Simulation summary

With RPBE ΔSCF on r2SCAN+rVV10 geometries, we obtain for an O atom (bonded to C and Al) of intact adsorbed Al(OMe)3 on clean Cu(111) (coverage 1.14 × 10¹⁴ cm⁻²) (remark: not checked against measurements) a core-level O 1s binding-energy shift (relative to O bonded to C and Al in gaseous Al(OMe)3, after adding the adsorbate-free surface's work function) of -2.02 eV.
With rev-vdW-DF2, we obtain for an ordered monolayer of the thiol C6H6S (R-SH → RS* + ½ H2, R = phenyl) on bare CoSi2(111), ending in a Si-Co-Si trilayer (areal density 3.28 nm⁻², 2-molecule supercell) (remark: not checked against measurements) a reaction energy per molecule (from the uncoated surface and the gas, negative if favourable) of -1.61 eV, a reaction energy per area (from the uncoated surface and the gas, negative if favourable) of -5.3 eV/nm² and a work function of the uncoated surface of 5.32 eV.
With r2SCAN with HSE06 band edges, we obtain for a bismuth dopant on a tellurium site (Bi_Te) in alpha-tellurium(IV) oxide (using elemental reference phases for the atomic chemical potentials) (remark: not checked against measurements) a formation energy with Fermi level in mid gap of -0.75 eV and a most stable charge with Fermi level in mid gap of -1 e.
Calculations on R-type (parallel) bilayer GaSe with the stacking sequence AbbA BccB (under a normal load of 2 GPa, stacking sequence read from the bottom, uppercase = anion) with LDA (remark: not checked against measurements) yield an interlayer spacing between the facing atomic planes of 2.827 Å, an electrostatic potential step (vacuum above minus below) of -49.4 mV, an interlayer shear mode of rigid layers of 21.0 cm-1, an interlayer breathing mode of rigid layers of 37.6 cm-1 and a mean electrostatic potential at the upper layer's atoms minus the lower's of -52.0 mV.
Calculations on cadmium diffusing by the vacancy mechanism in ruthenium monosilicide in Pm-3m, no. 221 (substitutional on the Si site, paired with V_Si) with optB86b-vdW on r2SCAN geometries (remark: not checked against measurements; may not be converged with the cell's size) yield a solute-vacancy binding energy (positive if they attract) of -0.10 eV.
With r2SCAN+rVV10//rev-vdW-DF2, we obtain for SiH(CH3)3 adsorbate on Ir(111) with a preadsorbed Me-amd density of 2.5 nm⁻² (1.61 nm² cell, Me-amd: N,N'-dimethylacetamidinate) (remark: the same calculation in rev-vdW-DF2 missed its lab check on clean surfaces) an adsorption energy (negative if bound) of -0.65 eV.
With r2SCAN ΔSCF on r2SCAN+rVV10 geometries, we obtain for an S atom (in SH; bonded to H, and to Si of the surface; donating an H bond to N) of the adsorbed product of the step NH2* + H2S → SH* + NH3 on β-Si3N4(10-10) with 4.5 NH2 and 4.5 NH per nm² (coverage 0.76 per nm²) (remark: not checked against measurements; the product may have lower forms) a core-level S 2p3/2 binding-energy shift (relative to S bonded to 2 H in gaseous H2S) of -4.15 eV, an initial-state part of the S 2p3/2 shift (relative to S bonded to 2 H in gaseous H2S) of -1.81 eV and a final-state (screening) part of the S 2p3/2 shift (relative to S bonded to 2 H in gaseous H2S) of -2.34 eV.
Calculations on an O atom (bonded to 3 Zn; 3.12 Å from the defect) at interstitial H (charge -1; as a hydroxyl; nearest metals In at 2.5 Å, Zn at 2.5 Å, Zn at 2.6 Å, Zn at 2.6 Å and Zn at 2.7 Å) in amorphous In-Zn-O with In:Zn = 1:3 with HSE06 on r2SCAN geometries (remark: such values missed their lab check; a learned potential made the glass; it may ionize in a larger cell; metals trap two of the electrons, and in HSE06 such forms are almost never as stable as charge +1; includes a lasting rearrangement of the glass) yield a quadrupole coupling C_Q of ¹⁷O of 3.60 MHz.
Calculations on a lanthanum dopant on a zirconium site complexed with a tungsten dopant on a hafnium site (La_Zr–W_Hf) in ordered Hf0.5Zr0.5O2 in Pc, no. 7 (polar orthorhombic phase, Hf and Zr in alternate (001) planes, charge -1, spin 1, about C1 symmetry, nucleus: W with 7 O at 1.93 to 2.26 Å, part of the defect and with the most spin) with DD-PBE0 on HSE06 geometries (remark: transition-metal guests' couplings missed their lab check; much of the isotropic part may be the PAW potential's error; the PAW potential made test molecules' isotropic parts too large; the orbital term is left out, and may be large; the isotropic part lacks core polarization) yield an isotropic ¹⁸³W hyperfine coupling a of -193 MHz.
Calculations on a manganese dopant on a tin site (Mn_Sn) in tetragonal rutile tin(IV) oxide (total magnetic moment 4 μB for q = +1 and 3 μB for q = 0) with HSE06 (remark: such values missed their lab check) yield an effective phonon energy (charge +1, along the +1/0 configuration coordinate) of 28 meV, a relaxation energy (charge 0, from the geometry of charge +1) of 1.12 eV, a Huang Rhys factor (charge 0, from the geometry of charge +1) of 30, an effective phonon energy (charge 0, along the +1/0 configuration coordinate) of 32 meV and an emission width at 0 K (electron capture at charge +1) of 0.52 eV.
With r²SCAN, we obtain for substitutional Ti on the Ga site at the As-core 30° Shockley partial in gallium monoarsenide in F-43m, no. 216 (Burgers vector 1/6⟨112⟩, line along ⟨110⟩, glide plane (111), core structure: glide set, with its core atoms paired along the line, one defect per 16.0 Å of line) (remark: this method missed its lab check in Si; includes the potential of a charged line, which depends on the cell) a binding energy to the dislocation (positive if they attract, Fermi level 0.1 eV above the valence band) of 0.20 eV and a binding energy to the dislocation (positive if they attract, Fermi level 0.65 eV above the valence band) of 0.98 eV.
Calculations on N on O's site next to Ta on Hf's site in HfO2 in Pca21 (charge +1, spin 1/2, on the O site with 3 Hf at a mean 2.10 Å, about C1 symmetry, nucleus: O with 1 Ta at 2.14 Å and 3 Hf at 2.16 to 2.28 Å, 2.63 Å from the atom with the most spin) with HSE06 (remark: the electron may be partly the host's own) yield a net p spin on the atom (in its PAW sphere) of 0.035 electrons.